First-principles data

Within r2SCAN, Na2YBiTe2Se2 [P2/m] is found to have a hole effective mass (harmonic mean over directions) of 0.601 mₑ, a highest Gamma-point phonon wavenumber of the calculated cell of 189.9 1/cm and an energy of mixing ΔE_mix (reference states: Na₂YBiSe₄ and Na₂YBiTe₄, both in space group P2/m) of 18.04 meV per atom. Pb₃Zn₂S₅ [R3m] was studied in rVV10, where its formation energy from the elements equals -0.7 eV per atom.